Compound, Space group, Theory, Remark, Result
rhombohedral scandium fluoride, No. 167, PBE, doubtful, highest Γ-point phonon frequency of the simulation cell 622.7 cm-1
Pb2SeS, P4/mmm, PET-OMAD-S (machine-learned potential), -, highest Γ-point phonon frequency of the simulation cell 92.29 cm-1
monoclinic Sn2GeN4, No. 11, PET-OMat-S+D3(BJ) (machine-learned potential), -, highest Γ-point phonon frequency of the simulation cell 824.8 cm-1; alloy formation enthalpy from the P63/m parent compounds Sn3N4 and Ge3N4 34.02 meV atom⁻¹
monoclinic InAl2Cu3O6, No. 12, r²SCAN, -, highest Γ-point phonon frequency of the simulation cell 743.7 cm-1; alloy formation enthalpy from the R-3m parent compounds CuInO2 and CuAlO2 43.16 meV atom⁻¹
orthorhombic Ti2S3O, No. 38, SevenNet-l3i5 (machine-learned potential), -, highest Γ-point phonon frequency of the simulation cell 512.8 cm-1
Y2Hf2O7, C2/m, PBEsol, -, highest Γ-point phonon frequency of the simulation cell 859.3 cm-1
orthorhombic AuP2I, No. 51, PET-OMat-S (machine-learned potential), -, highest Γ-point phonon frequency of the simulation cell 415.0 cm-1
RbNaF2, P4/mmm, AM05, -, highest Γ-point phonon frequency of the simulation cell 258.3 cm-1
monoclinic Ag2K2SiGeO6, No. 5, SevenNet-l3i5 (machine-learned potential), -, highest Γ-point phonon frequency of the simulation cell 959.3 cm-1
ZnCdP2O6, R3, SevenNet-0+D3(BJ) (machine-learned potential), -, highest Γ-point phonon frequency of the simulation cell 1151 cm-1
trigonal PbCa3I8, No. 164, PBEsol+D3(BJ), -, highest Γ-point phonon frequency of the simulation cell 228.9 cm-1; alloy formation enthalpy from the P-3m1 parent compounds PbI2 and CaI2 1.055 meV atom⁻¹
monoclinic Ga2AlIn2Y3N8, No. 8, PBEsol, -, highest Γ-point phonon frequency of the simulation cell 620.7 cm-1; hole effective mass (harmonic mean over directions) 1.123 m0